First-principles data

Formula  Space group  Theory  Bulk modulus K [GPa]
ScVO3  No. 62  r2SCAN+U  202
Mn2MoO5  No. 141  r2SCAN+U  95